Simulation summary

* N at the (10-12)[1-210] symmetric tilt grain boundary in hcp Ru, interstitial, 1.46 solute atoms per nm²: r²SCAN d_min(N-Ru) 1.95 Å, QTAIM (Bader) atomic charge of the N solute -1.03 e, extra boundary-normal displacement of the grains compared with the clean boundary (positive = expansion) 0.09 Å